Crystal; System; Functional; Remark; Cl-Cl bond distance [angstrom]; Vertical distance above the highest heavy atom of the adsorbate-free surface [angstrom]
pristine GaN (101̄0) facet; Cl atom (bonded to Cl) of intact adsorbed Cl2, surface coverage 1.01 nm⁻²; r2SCAN+rVV10; at best metastable, as a reacted form is lower; 2.21; 3.8